Computed values

Q: What does r²SCAN give for Au₅Hf₃ (space group P4/mmm, no. 123)?
A: The density of states within about 0.2 eV of the Fermi level is 0.489 states/eV per atom.

Q: What does r2SCAN+D3(BJ)+SOC give for neutral V_Pd (next to 4 Al and 8 Pt) in AlPd₃Pt₄ (space group I4/mmm, no. 139) (32-atom host supercell, chemical potentials taken from the elemental phases) (remark: doubtful: it includes the strain energy of another functional's geometry)?
A: The formation energy is 1.30 eV.

Task: estimate the r²SCAN result for AgAu₅ (space group P6̄m2, no. 187).
Answer: lattice constant a 2.893 Å and lattice constant c 14.54 Å

Task: estimate the HSE06 result for the (110) surface plane of half-Heusler IrTiAs (film thickness 6.2 Å).
Answer: computed band gap 0.19 eV

Q: What does HSE06 give for Ga₂Au₂Co (space group P3m1, no. 156)?
A: The density of states within about 0.4 eV of the Fermi level is 0.255 states/eV per atom, the spin polarisation near the Fermi level is -10.84 % and the largest spin moment on one atom is 2.001 μB.

Q: What does LDA give for Nb₅Ta₂N₇ (space group P6̄m2, no. 187)?
A: The computed gap between filled and empty levels is 0.000 eV.

Task: estimate the GGA-PBEsol result for the (100) surface plane of Ir₂UGe₂ (space group P4/nmm, no. 129) (film thickness 4.1 Å) (remark: not the ground state).
Answer: surface energy 1.33 J/m2

Q: What does GGA-PBEsol give for Pt substituting for Ni in a sheet of NiS2 (1 in 8)?
A: The ionization potential is 5.36 eV.